Calculations on one impact of a neutral 8 eV He atom on bare W(100) slab (incident along the normal, on a line that passes 1.46 Å from W at the top and 1.59 Å from W at the top, slab at 0 K) with r2SCAN molecular dynamics (remark: one trajectory, not a mean) yield a maximum penetration depth of He below the topmost surface atom (negative if above it) of 0.12 Å, a minimum projectile–W separation during the impact of 1.49 Å and a maximum recoil energy of any W target atom of 0.25 eV. With r2SCAN molecular dynamics, we obtain for one impact of a neutral 12 eV He atom on bare Si(100), with buckled dimers (p(2×2)) (incident along the normal, on a line that passes 1.79 Å from Si at the top and 0.84 Å from Si 1.4 Å below the top, slab at 0 K) (remark: one trajectory, not a mean) a maximum penetration depth of He below the topmost surface atom (negative if above it) of 1.41 Å, a minimum projectile–Si separation during the impact of 1.31 Å and a maximum recoil energy of any Si target atom of 0.84 eV.